Simulation summary

DFT (r2SCAN) predicts that the hexagonal ZrNiAsH (21-31) surface (space group P-6m2, hexagonal) (without spin polarization) has a surface energy σ of 1.2 J m⁻².

DFT (r2SCAN) gives the (102) surface of HfTaOs4Al2 (space group P4/mmm) a surface energy σ of 3.2 J m⁻².

DFT (r2SCAN) predicts that the (301) surface of SrO2 (space group Immm) has a surface energy σ of 0.5 J m⁻².

DFT (r2SCAN) gives the (10-10) surface of MnFeAl (space group P63/mmc) (remark: perhaps lowered by a distortion) a surface energy σ of 2.3 J m⁻².

r2SCAN+U predicts that the (211) surface of SrMn3O4 (space group P-43m) (remark: may be polar) has a surface energy σ of 1.0 J m⁻².

DFT (r2SCAN) predicts that the orthorhombic Mn3B2 (101) surface (space group Cmmm, orthorhombic) has a surface energy σ of 2.3 J m⁻².

DFT (r2SCAN) gives the tetragonal Ni4GaAl2 (105) surface (space group I4/mmm, tetragonal) (without spin polarization) a surface energy σ of 1.9 J m⁻².

r2SCAN+rVV10 gives the cubic VCoSb (100) surface (space group F-43m, cubic) a surface energy σ of 1.7 J m⁻².

DFT (r2SCAN) predicts that the monoclinic ordered SrMg1.5Zn0.5P2 (201) surface (space group C2/m, monoclinic) has a surface energy σ of 0.8 J m⁻².

r2SCAN+rVV10 predicts that the (10-14) surface of Pb2SbBr (space group R-3m) has a surface energy σ of 0.4 J m⁻².

DFT (r2SCAN) predicts that the hexagonal TbPtIn (30-32) surface (space group P-62m, hexagonal) has a surface energy σ of 1.2 J m⁻².

DFT (r2SCAN) gives the (11-20) surface of MgTi4Mn2 (space group R-3m) a surface energy σ of 1.7 J m⁻².

r2SCAN+U gives the rhombohedral Mn2O3 (2-1-13) surface (space group R-3, rhombohedral) (remark: perhaps lowered by a distortion) a surface energy σ of 1.1 J m⁻².

DFT (PBEsol) predicts that the B20-type MnGe (210) surface has a surface energy σ of 1.8 J m⁻².

DFT (r2SCAN) predicts that the (103) surface of VCrAl (space group I4mm) (remark: may be polar) has a surface energy σ of 2.3 J m⁻².

r2SCAN+rVV10 gives the monoclinic NaSb (100) surface (space group P2_1/c, monoclinic) a surface energy σ of 0.3 J m⁻².

DFT (r2SCAN) gives the orthorhombic Zr5N6 (025) surface (space group Cmcm, orthorhombic) a surface energy σ of 1.8 J m⁻².

DFT (r2SCAN) gives the monoclinic Mn2WN3 (001) surface (space group Cm, monoclinic) a surface energy σ of 1.0 J m⁻².

DFT (r2SCAN) gives the rutile MgF2 (210) surface a surface energy σ of 0.9 J m⁻².

DFT (r2SCAN) predicts that the (0001) surface of ZrTi3Mn6Si2 (space group P3m1) has a surface energy σ of 2.3 J m⁻².

DFT (r2SCAN) predicts that the (001) surface of tetragonal NbO(AsO4) (space group P4/n, tetragonal) has a surface energy σ of 0.4 J m⁻².

DFT (r2SCAN) predicts that the cubic Cs6MgSn8 (210) surface (space group Pa-3, cubic) has a surface energy σ of 0.2 J m⁻².

DFT (r2SCAN) gives the monoclinic Mg2MnNi2Ga (20-1) surface (space group C2, monoclinic) a surface energy σ of 1.5 J m⁻².

DFT (r2SCAN) predicts that the monoclinic CaNiGe2O6 (22-1) surface (space group C2/c, monoclinic) has a surface energy σ of 1.1 J m⁻².

DFT (r2SCAN) gives the tetragonal Mn4ZnGa3 (201) surface (space group P4/mmm, tetragonal) a surface energy σ of 1.2 J m⁻².

r2SCAN+rVV10 predicts that the (110) surface of Cs2MnTe2 (space group Ibam) has a surface energy σ of 0.2 J m⁻².

DFT (r2SCAN) gives the rhombohedral Mn3CoSi4 (01-12) surface (space group R3, rhombohedral) a surface energy σ of 1.8 J m⁻².

DFT (r2SCAN) predicts that the tetragonal Ta4VB2As (001) surface (space group I4/mcm, tetragonal) has a surface energy σ of 2.3 J m⁻².

DFT (r2SCAN) predicts that the (21-30) surface of ScCrS3 (space group P6322) has a surface energy σ of 0.8 J m⁻².

DFT (r2SCAN) predicts that the triclinic Ca2MnNbO6 (001) surface (space group P1, triclinic) has a surface energy σ of 1.1 J m⁻².

DFT (r2SCAN) gives the orthorhombic AgZrNSe (010) surface (space group Pmn2_1, orthorhombic) a surface energy σ of 0.3 J m⁻².

DFT (r2SCAN) predicts that the rhombohedral TlBiTe2 (21-34) surface (space group R-3m, rhombohedral) has a surface energy σ of 0.3 J m⁻².